According to GGA-PBEsol, a (100) thin film of YNi$_2$Sb$_2$ (approximately 9 Å thick, indexed in the ordered unit cell, with Fe on the outermost Ni sites) has an E$_{vac}$ − E$_F$ of 4.21 eV.